Simulation summary

tetragonal LaIrPdAs2 [P4/nmm, tetragonal], point defect Zr_La, 1 out of 8 by vdW-DF2 (remark: doubtful: it includes the strain energy of another functional's geometry) -> substitution energy 2.83 eV
trigonal Zr6RuBi2 [P31m, trigonal] by r2SCAN-L -> density of states within about 0.4 eV of the Fermi level 0.923 states/eV per atom